Calculated properties

Within vdW-DF-cx, a (100)-oriented HfPtZn surface in Cmcm, No. 63 (4.3 Å film) (remark: doubtful: it includes the strain energy of another functional's geometry) is found to have a surface energy σ of 2.35 J m⁻².
a (11-20)-oriented AlBAs2 surface in R3m, No. 160 (5.5 Å film) was studied in r²SCAN, where its surface energy σ equals 0.75 J m⁻².